Simulation summary

According to DFT-LDA, tetragonal Fe2TaZr (space group P4/mmm, no. 123) has an electronic density of states near the Fermi level (within about 0.2 eV) of 0.829 states/eV per atom, a mean Fermi velocity ⟨vF⟩ of 2.917 10⁵ m/s, a spin polarization near the Fermi level of 57.22 % and a maximum local spin moment of 0.640 μB. At the DFT-LDA level, tetragonal Ca4AsSbO (space group I4mm, no. 107) ((100)-plane biaxial strain: +0.8%) shows a min. optical phonon freq. at Γ (imag. as negative) of 89.04 1/cm. At the DFT (r2SCAN) level, orthorhombic Cu3Ba2P (space group Pmm2, no. 25) (in the Ba2Pd3P lattice) shows a calculated band gap Eg of 0.00 eV. As measured, InSe (R3m) has a smallest direct gap of 1.35 eV (rhombohedral). At the LDA (VWN) level, γ-InSe (space group R3m) shows a calculated minimum direct band gap of 0.246 eV. At the SevenNet-l3i5 (machine-learned potential) level, tetragonal NiWTa2 (space group P4/mmm, no. 123) shows a cell volume per atom of 16.0 A^3/atom. At the hybrid DFT (HSE06) level, tetragonal SnCd4S5 (space group I4/mmm, no. 139) (at p = 2 GPa) shows a calculated band gap Eg of 0.00 eV. At the DFT (r2SCAN) level, Sn4SeTe3 (space group R-3m) (on the lattice of Pb4SeTe3) shows a mean distance to the closest neighbouring atom of 3.206 Å and an average of the 6 shortest interatomic distances from the Sn site of 3.223 Å. According to DFT (PBEsol), IrAl7 (space group Pmmm) (remark: without LO-TO splitting) has a highest optical phonon frequency at Γ of 408 1/cm.